{"formula": "RbFe2As2(101) surface", "sg": "I4/mmm, #139", "case": "3.6 Å film", "xc": "CHGNet 0.3.0 (machine-learned potential)", "E_surf [J m⁻²]": 0.60}
{"formula": "ordered Hf0.5Zr0.5In(010) surface", "sg": "P2_1/m, #11", "case": "8.2 Å film", "xc": "PBEsol", "E_surf [J m⁻²]": 1.54}
{"formula": "ordered LiBiSe1.5S0.5(100) surface", "sg": "Imm2, #44", "case": "14.0 Å film", "xc": "RPBE", "remark": "doubtful: it includes the strain energy of another functional's geometry", "E_surf [J m⁻²]": 0.18}
{"formula": "MgIn2Sn", "sg": "Cmmm", "xc": "PET-OMat-S (machine-learned potential)", "bulk elastic modulus [GPa]": 41}
{"formula": "CuAgCl2", "sg": "P-4m2", "xc": "r2SCAN+D3(BJ)", "remark": "doubtful: it includes the strain energy of another functional's geometry", "excess enthalpy over a mechanical mixture of F-43m CuCl and F-43m AgCl [meV atom⁻¹]": 2.331}
{"formula": "Ni4GeSi3", "sg": "Pm", "case": "Mn substituting for Ni (site 3 of 4), 1 in 16", "xc": "PBEsol", "cell length a [Å]": 5.216, "lattice parameter b [Å]": 3.288, "c-axis length [Å]": 5.671, "average nearest-neighbor distance at the 10-coordinate dopant site [Å]": 2.481, "relative change in volume per atom [%]": 0.257}
{"formula": "In3PAsSb", "sg": "Cm, #8", "xc": "SCAN", "remark": "doubtful: it includes the strain energy of another functional's geometry", "ΔEf [eV atom⁻¹]": -0.25}
{"formula": "AsSbSTe2", "case": "neutral Sb vacancy in a sheet, under +1.6% of biaxial strain in its plane, 35-atom cell", "xc": "LDA", "geometric thickness (center to center of the outermost atoms) [Å]": 6.842, "average outward displacement of the defect's nearest neighbors [Å]": 0.461, "maximum change in position of a host atom [Å]": 0.526}